First-principles data

a single Au adatom on Si(111), with one CH3 on each top Si atom, unreacted with the surface / HSE06+D3(BJ)//r²SCAN+rVV10 (remark: the same calculation in r2SCAN+rVV10 missed its lab check; may include a change of the surface itself; an atom lies within the surface; the intact adatom is only metastable) / energy released on adsorbing a free atom from vacuum (positive if exothermic) 0.42 eV
isolated Zn adatom on Cu(100), not reacted with the substrate / RPBE (remark: the same calculation in r2SCAN+rVV10 missed its lab check) / energy released on adsorbing a free atom from vacuum (positive if exothermic) 0.84 eV
lone Bi adatom on W(110) with 0.5 ML of O preadsorbed at threefold hollows in a (2×1) pattern, not reacted with the substrate / r²SCAN+rVV10 (remark: this method missed its lab check) / energy released on adsorbing a free atom from vacuum (positive if exothermic) 3.01 eV
a single Pd adatom on bare TaC(100), unreacted with the surface / r²SCAN+rVV10 (remark: this method missed its lab check) / energy released on adsorbing a free atom from vacuum (positive if exothermic) 3.62 eV
a single Sn adatom on Pt(111), unreacted with the surface / RPBE (remark: the same calculation in r2SCAN+rVV10 missed its lab check) / energy released on adsorbing a free atom from vacuum (positive if exothermic) 4.51 eV
single Co adatom on bare CoSi2(111), ending in a Si-Co-Si trilayer, not reacted with the substrate / r²SCAN+rVV10 (remark: this method missed its lab check) / energy released on adsorbing a free atom from vacuum (positive if exothermic) 5.52 eV
a single Bi adatom on Rh(111), unreacted with the surface / r²SCAN+rVV10 (remark: this method missed its lab check; the slab's magnetism may be an artefact) / energy released on adsorbing a free atom from vacuum (positive if exothermic) 4.34 eV
isolated Ir adatom on Al(111), with any surface reaction taken into account / PBEsol (remark: the same calculation in r2SCAN+rVV10 missed its lab check; it reacts with the surface, and a lower structure may well be missing) / energy released on adsorbing a free atom from vacuum (positive if exothermic) 9.41 eV